Al5Ga3N8 (No. 21), -1.5% uniaxial strain along [100] / mBJ / electron effective mass: 0.37 electron masses
FeLa2ScSe6 (No. 225), at 1 GPa / DFT (r2SCAN) / density of states within about 0.2 eV of the Fermi level: 0.545 states/eV per atom / spin polarisation near the Fermi level: -89.32 % / largest spin moment on one atom: 0.974 μB
Ba3ZnSe4 (R-3c) / DD-PBE0 / computed smallest direct gap: 2.806 eV
AgAuNa2Te2 (No. 187) / PET-OMat-S (machine-learned potential) / formation energy: -0.54 eV per atom